Simulation summary

[the RPA on a reaction (on r²SCAN's orbitals)] orthorhombic MgRh2P (magnesium rhodium phosphide) (Pnma): ΔE_RPA for release of Mg(s) = 0.79 eV per Mg atom